Computed values

We ran r2SCAN+rVV10 on the (100) surface of La6P3SeS2 in C2/m (ending in La2PS over La2PSe) and found that its mean in-plane tensile surface stress is 1.2 N/m. When Sb on the Al site in Al2BiSb in I-42d is calculated with r2SCAN+rVV10 with HSE06 band edges, the (+1/+2) level relative to the valence band maximum is 0.38 eV, the (+1/+2) level's depth below the conduction band minimum is 0.89 eV, the (0/+1) level relative to the valence band maximum is 0.73 eV, the (0/+1) level's depth below the conduction band minimum is 0.54 eV, the (-1/0) level relative to the valence band maximum is 1.21 eV and the (-1/0) level's depth below the conduction band minimum is 0.06 eV. When Ti4TaN4 in I4/m is calculated with DFT-r2SCAN, the calculated band gap including spin-orbit coupling is 0.00 eV. We ran DFT-r2SCAN on the (10-10) surface of kappa-phase Zr9Mo4O3 (outermost layer 2 Zr, subsurface Zr4Mo) and found that its work function Φ is 3.17 eV. When the (010) surface of fergusonite HoNbO4 (outermost layer 2 O, subsurface Ho) is calculated with DFT-r2SCAN, the specific surface energy is 0.85 J/m². We ran r2SCAN+rVV10 with HSE06 band edges on La incorporated on the Hg sublattice in stannite-type Cu2HgSnTe4 and found that its (0/+1) level relative to the valence band maximum is 0.38 eV and its (0/+1) level's depth below the conduction band minimum is 0.01 eV. We ran r2SCAN+rVV10 on the (001) surface of CaMnSb2 in P4/nmm (outermost layer a half layer of Sb, subsurface Ca) and found that its work function Φ is 4.76 eV. When the (110) surface of scheelite-type KReO4 (outermost layer O, subsurface O) is calculated with DFT-r2SCAN, the occupied surface-state energy relative to the VBM is 0.27 eV and the mean in-plane tensile surface stress is 0.2 N/m.